Cd₂Fe₃Si (R3̄m, rhombohedral) / DFT-r2SCAN / lowest zone-centre optic mode frequency (negative when imaginary): 111.9 cm-1
sulfur (Cmme, orthorhombic) / r2SCAN+D3(BJ) / lowest zone-centre optic mode frequency (negative when imaginary): 65.13 cm-1